Computed values

CHGNet 0.3.0 (machine-learned potential) gives a 2D sheet of InSb₃SeS₂Te₃ a mixing enthalpy ΔH_mix with respect to InSb₃Se₃Te₃ and InSb₃S₃Te₃ in the same 2D structure of 0.764 meV/atom.